DFT results

| Crystal | Space group | System | Theory | Result |
|---|---|---|---|---|
| Ca2ZnF6 | Immm | - | HSE06@PBE | calculated band gap 7.56 eV |
| Co2GeSi | P21 | +0.5% [010] uniaxial strain | PBE | volume 11.7 Å³ per atom |